DFT results

amorphous Si3N4, surface groups: 4.3 NH2/nm² + 4.3 NH/nm², reaction [C4H10O3Si]H* + Ru(EtCp)2 → [C4H10O3Si]Ru(EtCp)* + EtCpH (Ru(EtCp)2 = bis(ethylcyclopentadienyl)ruthenium) at a full inhibitor layer of butyltrihydroxysilane (bound by Si(nBu)(OH)3 + NH2* → SiC4H11O3* + NH3; 3.4 per nm²), less one molecule per cell,, 1.16 nm² cell by rev-vdW-DF2//r2SCAN+rVV10 (remark: not checked against measurements; its edge-sharing tetrahedra may be unusually reactive; one patch of a glass that a learned potential made; the reference layer relaxed to a lower form; the slab has a lower form) => transition-state energy relative to the separated reactants 1.05 eV, reaction barrier from the adsorbed state 2.24 eV, E(adsorbed products) − E(separated reactants) 0.06 eV, overall reaction energy, separated reactants to separated products 1.89 eV
amorphous Si36N22C28H54 (SiCN:H, [H] = 39 at.%), reaction Si-N + CH3OH → Si-OCH3 + H-N of one molecule with one Si-N bond, lowest found in a search over such bonds by r2SCAN on r2SCAN+rVV10 geometries (remark: barely checked against measurements; the glass is a bond-switching model; probably about 0.2 eV too low, to judge by coupled cluster on molecules; the attacked bond doesn't fully break) => energy of the transition state with respect to the separated reactants (free molecule and glass) 0.68 eV
amorphous GaZnO_x (Ga/Zn = 1/1), O atom (bonded to 3 Ga; 4.00 Å from the defect) at interstitial H (charge -1; as a hydroxyl; nearest metals Zn at 2.5 Å, Ga at 2.6 Å, Zn at 2.6 Å, Zn at 2.6 Å and Zn at 2.6 Å) by r2SCAN (remark: such values missed their lab check; a learned potential made the glass; it may ionize in a larger cell; metals trap two of the electrons, and in HSE06 such forms are almost never as stable as charge +1; includes a lasting rearrangement of the glass) => oxygen-17 quadrupolar coupling C_Q 5.82 MHz, EFG asymmetry parameter η 0.29
Sc3Ni4Si4 (Immm, no. 71), r2SCAN structure, axes a < b < c by r2SCAN + Boltzmann transport with a constant relaxation time (remark: this method missed its lab check on Hall coefficients for a constant mean free path; a component's sign depends on the scattering that is assumed) => ordinary low-field Hall coefficient RH for B ∥ a at 295 K (negative for electrons) 6.56 ×10⁻¹⁰ m³/C, ordinary Hall coefficient for B ∥ b and ωcτ ≪ 1 at 295 K (RH < 0 for electrons) 4.10 ×10⁻¹⁰ m³/C, ordinary Hall coefficient R0 in the low-field limit (T = 295 K, H ∥ c, negative for electrons) 1.29 ×10⁻¹⁰ m³/C, direction-averaged initial slope dρ_H/dB of the ordinary Hall resistivity at 295 K (negative if electron-like) 3.98 ×10⁻¹⁰ m³/C
C substituting for one Si atom in the top layer of the Co/Si-terminated CoSi(100) surface by r2SCAN+rVV10 on rescaled rev-vdW-DF2 geometries (remark: the same calculation in rev-vdW-DF2 missed its lab check on pure metals; the slab may have a lower magnetic state) => ΔE_seg (this site minus the equivalent site at 4.4 Å depth) -1.37 eV
Cp adsorbed on Ru(10-11) by rev-vdW-DF2 => q_Bader(ads) -0.54 e, ΔΦ_ads at an area of 0.93 nm² per adsorbate -0.83 eV, harmonic ν_max of the adsorbate 3062 1/cm
gas-phase ion-pair formation e⁻ + TeH(iPr) → TeH⁻ + iPr⁺ + e⁻ by ωB97M-V//ωB97X-D3(BJ) (remark: not checked against measurements) => thermochemical threshold at 0 K 7.28 eV
the (21-32) twin boundary in hcp Ti by PBEsol (remark: not checked against measurements; may depend on the cell's size) => work of separation (W_sep) 3.80 J/m²
the reaction Sc(Me-amd)* → Sc* + Me-amd* on Al/Sc-terminated Al3Sc(111), Me-amd: N,N'-dimethylacetamidinate by harmonic transition-state theory on RPBE//rev-vdW-DF2 => log₁₀ of the forward rate constant kf (s⁻¹) at 200 °C -10.5, log₁₀ of the forward rate constant kf (s⁻¹) at 300 °C -6.6, log₁₀ of the forward rate constant kf (s⁻¹) at 400 °C -3.9, log10 of the site-normalized backward rate constant in s⁻¹ at unit coverages, 300 °C 10.5
vacuum-separated Hf0.5Zr0.5O2 (001) slab containing 4 cation planes and constructed from the non-centrosymmetric orthorhombic structure (space group Pca2_1), polar axis c, Hf and Zr in alternate planes, with 1 × (F⁻ added on the positive face and O replaced by F on the negative face) per 26 Å² cell by r2SCAN+rVV10 (remark: not checked against measurements) => interplanar spacing of cation planes 1 and 2, indexed from the surface the polarization points toward 2.386 angstrom, interplanar spacing of cation planes 2 and 3, indexed from the surface the polarization points toward 2.529 angstrom, interplanar spacing of cation planes 3 and 4, indexed from the surface the polarization points toward 2.491 angstrom
EtNH2 adsorbed on α-quartz SiO2(0001) with 9.7 geminal silanols per nm², coverage 0.70 per nm², intact by r2SCAN+rVV10 => total Bader charge summed over the adsorbate atoms, net of nuclear charge 0.12 e, adsorption-induced vacuum level shift -0.63 eV
CaAl2Ge2 (P-3m1, no. 164), r2SCAN structure by r2SCAN + Boltzmann transport with a constant mean free path (remark: not checked against measurements; its Fermi surface is small, so slight doping could change this greatly) => transverse orbital magnetoresistance ratio averaged over three axes for field times mean free path of 100 T nm 4.8 %, transverse orbital magnetoresistance ratio averaged over three axes for field times mean free path of 1000 T nm 200 %, longitudinal orbital MR (three-axis average, field × mean free path = 100 T nm) 1.5 %, longitudinal orbital MR (three-axis average, field × mean free path = 1000 T nm) 19 %
NiSi2 (Fm-3m, no. 225), V_NiV_Si by RPBE (remark: the same calculation in r2SCAN missed its lab check on diffusion in compounds) => migration energy ΔEm 1.34 eV, transition-state energy referenced to the unreconstructed defect 1.34 eV
BHF* dissociation to BH* + F* at the (110) surface of tungsten by rev-vdW-DF2 (remark: not checked against measurements) => ΔE_rxn (species adsorbed separately) 0.14 eV
fluorine substituting for oxygen in amorphous indium zinc oxide with In:Zn = 2:1, at an O site originally bonded to Zn at 1.96 Å, Zn at 2.04 Å, In at 2.13 Å, In at 2.20 Å, Fermi level at the conduction band minimum, against ½F2 and ½O2 by r2SCAN (remark: a learned potential made the glass; not checked against measurements; one site in one model) => formation energy at charge +1 -1.40 eV
antipolar orthorhombic Pbca Hf0.5Zr0.5O2 with a cerium cation fraction of 6.25%, clamped to the polar phase's (111) plane at +3% biaxial strain, in its own lowest orientation, one quasi-random Hf15Zr15Ce2O64 cell by PBEsol (remark: not checked against measurements) => energy difference from the polar Pca2_1 film, E − E_film(Pca2_1) -0.3 meV per formula unit
a-Al2SiO5, reaction Si-O + H2O → Si-OH + H-O of one molecule with one Si-O bond, at one 1.61 Å bond picked for a low transition state, with the attacked Si bonded to 4 O, and the leaving O to 1 Si and 1 Al at an angle of 122° to the bond by r2SCAN+rVV10 (remark: a learned potential made the glass; other bonds change too; the attacked bond doesn't fully break) => ΔZPE‡ relative to the separated gas molecule and glass host 0.01 eV, zero-point vibrational energy correction to the reaction energy (isolated molecule and bare glass as reactants) 0.13 eV
wurtzite ZnO (P63mc), vacancy of O next to a vacancy of O, in its lowest form at each charge by HSE06 (remark: not checked against measurements) => V_rel (q = +2, EF = VBM) 6.7 Å³, relaxation volume of the defect with charge +2, electron chemical potential at the CBM 11.9 Å³, rate of change of the formation energy with equibiaxial tensile strain in (001), charge +2, Fermi level at the top of the valence band -114 meV/%, lowest slope of formation energy vs. tensile strain among defect orientations, uniaxial stress along [100], charge +2, Fermi level at the valence band maximum -47 meV/%, maximum strain derivative of the defect formation energy over orientations, uniaxial tension along [100], charge state +2, Fermi level at the VBM -12 meV/%
a-InGaZnO4 obtained at a quenching rate of 270 K ps⁻¹, Zn atom (bonded to 4 O; 3.99 Å from the defect) at an O vacancy (charge 0; the missing O was bonded to 1 In and 2 Ga; nearest metals Ga at 1.4 Å, Ga at 1.5 Å, In at 2.3 Å, In at 3.3 Å and In at 3.7 Å) by HSE06 on r2SCAN geometries (remark: such values missed their lab check; a learned potential made the glass; includes a lasting rearrangement of the glass) => ⁶⁷Zn quadrupole coupling constant (C_Q) 34.4 MHz
the reaction AlF2* → AlF* + F* on Mo(111) by rev-vdW-DF2 (remark: this method puts whole depositions too far uphill) => ΔE_rxn (species adsorbed separately) 0.40 eV
pair of neutral Mn and Cs atoms in vacuum, lowest electronic state found, the interaction energy over the bare nuclei's repulsion by scalar-relativistic r2SCAN (remark: not checked against measurements) => screening function φ(2.2 Å) 0.000214, screening function φ(2.4 Å) 0.000129, screening function φ(2.6 Å) 6.96e-05, screening function φ(2.8 Å) 2.78e-05, screening function φ(3 Å) 2.41e-07, screening function φ(3.25 Å) -1.73e-05
zircon-type HfSiO4, nearest-neighbor V_Hf–H_i pair, charge 0, spin 1/2, about C1 symmetry, nucleus: H with 1 O at 0.97 Å, part of the defect, 2.74 Å from the atom with the most spin by DD-PBE0 on HSE06 geometries (remark: this charge is never the stable one) => A_iso(¹H) 0.01 MHz, ¹H dipolar hyperfine coupling T (A∥ = a_iso + 2T) 3.28 MHz, net spin within the atom's Voronoi cell 0.000 electrons
gas-phase reaction LiEt → LiH + C2H4 by PBE0-D3(BJ) (remark: not checked against measurements) => ΔrH(298 K) 95.5 kJ mol⁻¹, reaction entropy change at 298 K, 1 bar 117 J/(mol K)
gas-phase dissociative ionization e⁻ + BH2(OiPr) → BH2 + OiPr⁺ (rearranged) + 2 e⁻ by r2SCAN-D4//ωB97X-D3(BJ) (remark: not checked against measurements) => thermochemical threshold at 0 K 11.44 eV